Calculated properties

Crystal & Symmetry & System & Method & Remark & Result \\
\hline
polar o-phase (Pca21) ZrO$_2$ (001) film with 6 layers of metal ions and vacuum on both sides & - & polar axis c, with 2 × (O added as a peroxide) on each face per 27 Å² cell, faces named by its polarization as cut & one-shot HSE06 on r2SCAN+rVV10 orbitals and geometries & not checked against measurements; the film left that phase as it relaxed, and what it became depends on the search; rough, as the bare film leaves this phase & energy change from the bare film (per O added as a peroxide, taking up O2, negative if favorable) 0.429 eV \\
rock-salt PbSe & Fm-3m & Er on Pb's site & DD-RSH-CAM + a hydrogenic model with r2SCAN's band mass & spin-orbit coupling matters here, and is left out; this method missed its lab check; 4f levels left out & transition level above valence band (+1/0) 0.54 eV; transition level below conduction band (+1/0) 0.00 eV \\
Al$_3$GaP$_4$ & P-43m, #215 & point defect Ru$_\text{Ga}$, an ordered alloy & DD-RSH-CAM & a charge may not be stable & lowest stable charge -2 e \\
amorphous indium gallium zinc oxide with an atomic ratio of In:Ga:Zn = 2:1:1 & - & O atom (bonded to 1 In, 1 Ga and 2 Zn; 3.90 Å from the defect) at interstitial H (charge -1; as a hydroxyl; nearest metals Ga at 2.2 Å, Zn at 2.3 Å, In at 2.4 Å, In at 3.0 Å and In at 3.0 Å) & r²SCAN & such values missed their lab check; a learned potential made the glass; it may ionize in a larger cell; metals trap two of the electrons, and in HSE06 such forms are almost never as stable as charge +1 & quadrupole coupling C_Q of ¹⁷O 3.42 MHz; field-gradient asymmetry η 0.32 \\
surface step Al(N(CH$_3$)$_2$)3(a) → Al(N(CH$_3$)$_2$)2(a) + N(CH$_3$)$_2$(a) over the Al-terminated (10-11) surface of Ni$_2$Al$_3$ & - & - & harmonic transition-state theory on rev-vdW-DF2 & this method missed its lab check on barriers & log10 of the forward rate constant in s⁻¹ (200 °C) 4.2; log10 of the forward rate constant in s⁻¹ (300 °C) 5.8; log10 of the forward rate constant in s⁻¹ (400 °C) 6.9; log10 of the backward rate constant in s⁻¹ (300 °C, per site at unit coverages) 4.5; log10 of the reaction probability per collision from the gas (300 °C) 0.0 \\
ferroelectric orthorhombic hafnium dioxide & - & point defect O$_\text{i}$, net spin 1 μB at charge +1 and 0 μB at charge 0 & DD-r2SCAN & one charge is never the lowest (negative U) & transition level above valence band (+1/0) 1.14 eV; transition level below conduction band (+1/0) 5.74 eV \\
zinc-blende GaAs & F-43m & Mg on Ga's site next to a vacancy of As, charge +1, spin 1/2, about C3v symmetry, nucleus: Ga with 4 As at 2.45 to 2.46 Å, 7.8 Å from the atom with the most spin, mean of 6 alike & PBEsol on HSE06 geometries & this charge is never the stable one; not fully relaxed; rough, as it's sensitive to the k-mesh; the isotropic part lacks core polarization & isotropic ⁶⁹Ga hyperfine coupling a 15.2 MHz; axial ⁶⁹Ga hyperfine coupling b (A∥ = a + 2b) 0.46 MHz \\
the gas-phase ligand exchange RuCl4 + SiH(CH3)3 → RuHCl3 + SiCl(CH3)3 & - & - & ωB97X-D3(BJ) & a ground state's spin is unsure & reaction entropy at 298 K and 1 bar 8.4 J/(mol K); zero-point contribution to the reaction enthalpy 1.1 kJ/mol \\
hydroxylated hexagonal (wurtzite) ZnO(10-10) with terminal OH at 3.0, bridging OH at 3.0 and H$_2$O at 3.0 per nm² & - & W atom (in F5W; bonded to 5 F, and to O of the surface) of the adsorbed product of the step O-H* + WF6 → O-WF5* + HF, coverage 0.75 per nm² & HSE06 ΔSCF on r2SCAN+rVV10 geometries & its lab check passed, but had no case like this; its calibration, in a metal, may not carry over; the product may have lower forms; less sure, as electrons probably drifted into a level that the hole pulls down; functionals disagree widely; less sure for a transition metal in a compound & core-level W 4f7/2 binding energy (from the vacuum level of the adsorbate-free surface, calibrated to one measured line) 42.71 eV \\
rutile titania & P4$_2$/mnm, #136 & point defect Co$_\text{Ti}$, net spin 4 μB at charge -1 and 3 μB at charge -2 & DD-r2SCAN & the spin is unsure; depends on the cell's size & transition level above valence band (-1/-2) 1.42 eV; transition level below conduction band (-1/-2) 2.06 eV \\
(0001)-oriented β-Si$_3$N$_4$ capped with Cl and NH at respective areal densities of 6.0 and 6.0 per nm² & - & etch step (*N)2(*NH)SiCl + HF(g) → (*N)2SiClF + *NH2 (HF breaking the Si-N back bond (to *NH)), 1.50 nm² cell & HSE06-D3(BJ)//r2SCAN+rVV10 & one edge is a state of the slab's back & calculated gap of the thin slab with its surface states (before the step) 4.97 eV; highest occupied level of the slab (before the step, relative to vacuum) -7.06 eV; lowest unoccupied level of the slab (before the step, relative to vacuum) -2.09 eV \\
wurtzite GaN & P63mc & As on N's site next to B on Ga's site, net spin 1 μB at charge +1 and 0 μB at charge 0 & HISS + one-dimensional multiphonon theory with HSE06 coupling & from an extrapolated curve; near or past the s-wave limit, so it only shows fast capture; such values missed their lab check badly, and real capture can be far faster & direct multiphonon capture cross-section at 300 K (hole capture at charge 0) 6.7e-14 cm² \\
MgO (magnesia) & - & Ga$_\text{Mg}$-F$_\text{O}$ complex, charge +1, spin 1/2, about C4v symmetry, nucleus: Mg with 6 O at 2.07 to 2.11 Å, 4.24 Å from the atom with the most spin, mean of 4 alike & PBEsol on HSE06 geometries & this charge is never the stable one; the isotropic part lacks core polarization & isotropic ²⁵Mg hyperfine coupling a -6.25 MHz; axial ²⁵Mg hyperfine coupling b (A∥ = a + 2b) -0.30 MHz \\
V-substituted SiGe (F-43m, 3.12% V occupancy on the Ge site, 7.3×10²⁰ cm⁻³) & - & ordered alloy, periodic array of neutral dopants, at the undoped r2SCAN lattice, no spin-orbit coupling & HSE06 on r2SCAN geometries & not checked against measurements & Fermi level below the valence band edge 0.186 eV; Fermi level below the conduction band edge 1.362 eV \\
ZrO$_2$:(Nb,N) in the polar Pca2₁ phase, 6.25% cation-site Nb and 3.12% anion-site N & - & stress-free, one quasi-random Zr30Nb2O62N2 cell, uniform polarization reversal through the tetragonal structure & LDA & the same calculation in r2SCAN+rVV10 missed its lab check; real films switch at far lower fields & intrinsic coercive field from the path's steepest slope (forward) 10.0 MV/cm; intrinsic coercive field from the path's steepest slope (backward) 10.8 MV/cm \\
amorphous Ga-Zn oxide (Ga:Zn = 1:1) & - & O atom (bonded to 2 Ga and 1 Zn at 1.84 to 1.97 Å) (the lower in coupling of 2 such), defect-free, quenched sample 5 & HSE06 on r2SCAN geometries & such values missed their lab check; a learned potential made the glass & quadrupole coupling C_Q of ¹⁷O 5.11 MHz \\
α-quartz SiO2(0001) with 9.7 geminal silanols per nm² & - & etch step (*O)2Si(OH)2 + HF(g) + HF(g) → (*O)2SiF(OH) + HF(g) + H2O(g) (HF replacing OH, with a second HF as the proton's relay), 1.44 nm² cell & r2SCAN+rVV10 & - & zero-point correction to the activation barrier (from the adsorbed state) -0.04 eV; zero-point correction to the co-adsorption energy of both molecules before reaction 0.17 eV \\
IrAl$_3$ & P6$_3$/mmc, #194 & free-standing 0.83 nm thick (10-10) film, 7 atomic layers, both faces Al-terminated, 300 K, current along [0001] & r²SCAN & not checked against measurements & ballistic conductance per width 1.64 G₀/nm; ballistic conductance per cross-sectional area 0.153 ×10¹⁵ S/m²; ratio to the bulk's ballistic conductance per area 0.460; ratio to the bulk's conductivity (at the same constant relaxation time) 0.317 \\
gas-phase ion-pair formation e⁻ + Zr(OMe)4(OMe2) → Zr(OMe)4⁻ + Me2O⁺ + e⁻ & - & - & PBE0-D3(BJ)//ωB97X-D3(BJ) & not checked against measurements & thermochemical threshold energy at 0 K 10.45 eV \\
AlInP$_2$ & P-4m2, #115 & point defect Fe$_\text{Al}$ & DD-RSH-CAM & this method missed its lab check on levels & emission width at 300 K (electron capture at charge 0) 0.25 eV \\
low-density amorphous structure of InGaZnO$_4$ at 5.24 grams per cubic centimetre & - & Zn atom (neighbours O at 1.88 and 1.89 Å; H at 1.56 Å; nearest metal Zn at 2.93 Å; 1.56 Å from the defect) at an O vacancy with one H 2.5 Å away (charge 0; as H on metal; the missing O was bonded to 1 Ga and 2 Zn; the metals nearest to the vacant site are Ga at 1.7 Å, Zn at 1.8 Å, Zn at 2.2 Å, Ga at 3.5 Å and Zn at 3.6 Å) & r²SCAN & a learned potential made the glass; this form is never the stable one in HSE06 & net s spin on the atom (in its PAW sphere) -0.002 electrons; net p spin on the atom (in its PAW sphere) 0.005 electrons; net d spin on the atom (in its PAW sphere) 0.009 electrons \\
cubic La2O3 & Ia-3 & Ca on La's site, on the 24d site with 6 O neighbours at a mean 2.45 Å & HSE06 & not checked against measurements & lowest stable charge -1 e \\
interface-adjacent O vacancy for o-HfO$_2$(100) on a-SiO$_2$ & - & 4.6 Å into the amorphous SiO2 from interface 2, at a site bonded to 2 Si & HSE06 & one site in one model; a metastable level; this method missed its lab check; includes rebonding & vertical level above valence band of orthorhombic HfO2 (charge +1 to 0) 5.75 eV; relaxation energy after the vertical transition (charge +1 to 0) 5.01 eV; mass-weighted displacement ΔQ between the charge states (+1/0) 12.9 amu^½ Å \\
amorphous Ga-Zn oxide (Ga:Zn = 2:1) & - & Ga atom (bonded to 4 O; 3.19 Å from the defect) at an O vacancy (charge +2; the missing O was bonded to 3 Ga; nearest metals Ga at 1.9 Å, Ga at 1.9 Å, Ga at 2.1 Å, Ga at 3.2 Å and Zn at 3.5 Å) & r²SCAN & not checked against measurements; a learned potential made the glass; includes a lasting rearrangement of the glass; without the cell's charged background, about 0.2 eV higher per unit of positive charge; with the core hole its sign may differ & initial-state Ga 1s binding-energy shift (relative to its element's mean in the defect-free film) 0.45 eV; initial-state Ga 1s binding-energy shift (relative to the same atom without the defect) 0.32 eV \\